Calculated properties

neutral OV center in 3C-SiC under (+2, +2, −1)% strain by VASP (PBE, k-mesh) -> zero-phonon line energy 0.8962 eV, total HR factor (S) 0.915
negatively charged NV center in diamond with a cap germanium atom at a strain of (+2, +2, +2)% by our DFT code (r2SCAN) -> zero-phonon line energy 1.666 eV, total HR factor (S) 2.31, Stark dipole (z component) 2.00 D
hBN with C on B(0,0) B(1,1) N(0,0) and Be on B(1,0) at (+3, +3)% strain by our DFT code (PBE) -> zero-phonon line energy 2.796 eV, total HR factor (S) 0.708, Stark dipole moment 2.84 D, T1 energy above the ground state 2.61 eV
negatively charged NV center in cubic SiC strained by (+2%, +2%, −1%) by our DFT code (PBE) -> zero-phonon line energy 0.8952 eV, total HR factor (S) 0.892, radiative decay time 119 ns